DFT results

At the r2SCAN+U ΔSCF, scaled to measurement level, CuLuO2 (R-3m) shows an est. first 4f-to-5d transition energy of Ce(III) in absorption of 2.52 eV.